- YCoZn (C2/m): r²SCAN spontaneous magnetization 0.19 T, spin polarization ratio at the Fermi level 4 %
- CaGaNpCl6 (P-31c): r²SCAN+rVV10 calculated smallest direct gap 1.97 eV, calculated E_gap with SO coupling 1.77 eV
- ScMgPd (P-62m): r²SCAN scandium electric field gradient (Vzz) 1.03 ×10²¹ V/m², asymmetry parameter η of the Sc EFG tensor 0.55, Sc NQCC (absolute value) 5.50 MHz, Sc NQR frequency ν_NQR (highest line) 1.14 MHz, magnesium electric field gradient (Vzz) 0.36 ×10²¹ V/m², asymmetry parameter η of the Mg EFG tensor 0.78
- VNiRuPt (Pmmm): r²SCAN Re(ε) at 633 nm -0.51, ε″(633 nm) 51
- PdTeICl (P-1): r²SCAN+rVV10 chlorine electric field gradient (Vzz) 21.0 ×10²¹ V/m², asymmetry parameter η of the Cl EFG tensor 0.17, Cl NQCC (absolute value) 41.5 MHz, Cl NQR frequency ν_NQR (highest line) 20.9 MHz
- Li4Mn3V(PO4)4 (Pm): r²SCAN+U distance to the convex hull 4 meV atom⁻¹, ρ 3.46 g/cm³
- Y2Ag2USe6 (P-1): r²SCAN+rVV10 μ_U 2.01 μ_B
- HfMnGe (P4/nmm): r²SCAN formation energy -0.58 eV atom⁻¹
- ZrV2B6 (P6/mmm): r²SCAN abs. cross section per particle volume (small sphere in water, 400–700 nm) 16 μm²/μm³, abs. cross section per particle volume (small sphere in water, 700–1350 nm) 4.9 μm²/μm³
- RbAgTcF6 (P-31c): r²SCAN average electron effective mass 15.00 m_0
- Ce3Tl5 (Cmcm): r²SCAN NN Tl–Tl separation 3.13 Å, shortest Ce–Tl bond length 3.22 Å
- MgNi2O4 (Cmcm): r²SCAN+U (ρλ)_max (worst transport axis) 74.6 ×10⁻¹⁶ Ω m², current spin polarization 100 %
- Sc6CoPt5 (Cmmm): r²SCAN shortest Sc–Pt bond length 2.78 Å, shortest Sc–Co bond length 2.81 Å
- BaAg2GaTe4 (I-42m): r²SCAN+rVV10 bare conduction-electron plasma energy Ep 1.94 eV, unscreened plasma energy (minimum over polarisation directions) 1.45 eV, ħω of the lowest plasmon 12.79 eV, fraction of incident sunlight absorbed by an opaque specimen 72 %, fraction of daylight transmitted by a 10-nm-thick film 59 %, width of the hyperbolic frequency range 0.00 eV
- KNaLaTaO5 (P4/nmm): r²SCAN average electron effective mass 1.00 m_0
- ZrAg2 (I4/mmm): r²SCAN logarithmic volume derivative of the magnetic moment 1.03, B 120 GPa
- FrNa4Hg3F12 (Im-3): r²SCAN net magnetization 0.05 μB per atom
- Mn3Fe2 (P4132): r²SCAN N(EF) 0.83 per eV per atom
- Pd8AuIn2 (C2/m): r²SCAN N(EF) 0.40 per eV per atom
- Ba4MnSn3O12 (Im-3m): r²SCAN+U shifted to the HSE06 gap photon energy at which the direct absorption coefficient reaches 10 μm⁻¹ 3.27 eV, α at 589 nm (direct transitions only) 0.00 per μm, limiting efficiency of a 0.5-micrometre-thick solar cell based on the direct absorption spectrum 4.0 %
- ScRh3C (Pm-3m): r²SCAN reflectivity (450 nm) 51 %, reflectivity (550 nm) 58 %, reflectivity (633 nm) 54 %, reflectivity (650 nm) 53 %
- Y4SiPSe2 (P2/m): r²SCAN 44 component of the elastic stiffness tensor in Voigt notation 65.5 GPa, 55 component of the elastic stiffness tensor in Voigt notation 65.1 GPa, 66 component of the elastic stiffness tensor in Voigt notation 54.6 GPa, 15 component of the elastic stiffness tensor in Voigt notation -17.5 GPa, 25 component of the elastic stiffness tensor in Voigt notation 17.5 GPa, 35 component of the elastic stiffness tensor in Voigt notation 0.2 GPa
- Ca2Mg3In (R-3m): r²SCAN bare conduction-electron plasma energy Ep 4.85 eV, unscreened plasma energy (minimum over polarisation directions) 4.46 eV, ħω of the lowest plasmon 10.65 eV, quasi-static Q_LSPR (−ε1/ε2) at 633 nm 1.3, fraction of incident sunlight absorbed by an opaque specimen 26 %, fraction of daylight transmitted by a 10-nm-thick film 42 %
- Ca2NpO5 (Cmcm): r²SCAN conduction-band density-of-states effective mass 16 m_0, effective density of states in the conduction band at 300 K 1.6e+21 cm⁻³, energy separation to the next conduction band of the same spin 0.03 eV, mh* 36 m_0, valence band DOS mass 21 m_0, NV (300 K) 2.5e+21 cm⁻³
- SrMn(PO4)2 (P-1): r²SCAN+U average electron effective mass 20.00 m_0
- CaAl2Si2O7(OH)2·H2O (Pnma): r²SCAN energy offset between the first and second valence bands 0.00 eV
- MnC6H2O4N2·2H2O (P-1): r²SCAN+rVV10 B/G 2.13, longitudinal wave speed cL 4.81 km/s, transverse elastic wave velocity vt 2.58 km/s, average sound velocity 2.89 km/s, Debye temperature 407 K, minimal lattice thermal conductivity (k_min) 1.2 W/mK
- K3AsO3Se (P21/m): r²SCAN per-atom electron population of the occupied O(2p) states 5.0, occupied O 2p band centre relative to the VBM -2.18 eV, per-atom electron population of the occupied Se(4p) states 4.9, occupied Se 4p band centre relative to the VBM -0.77 eV
- Hf2PtGa2 (P4/mbm): r²SCAN per-atom electron population of the occupied Ga(4p) states 2.5, EF-referenced center of mass of the occupied Ga 4p partial DOS -3.38 eV
- Gd2W3O12 (Pbcn): r²SCAN effective mass of holes in the c direction 20 m_0, hole effective mass along [010] 36 m_0, effective mass of holes in the a direction 43 m_0
- Tl2BaNp3O12 (C2/m): r²SCAN+U mean Bader atomic volume of thallium 33.0 Å^3, mean Bader atomic volume of barium 22.9 Å^3, mean Bader atomic volume of neptunium 13.7 Å^3, mean Bader atomic volume of oxygen 15.9 Å^3
- Ni9CuZn2 (P4/mmm): r²SCAN imaginary part of the interband dielectric function at 0.5 eV 72, imaginary part of the interband dielectric function at 0.75 eV 72, imaginary part of the interband dielectric function at 1 eV 47, imaginary part of the interband dielectric function at 1.25 eV 31, imaginary part of the interband dielectric function at 1.5 eV 21, imaginary part of the interband dielectric function at 2 eV 17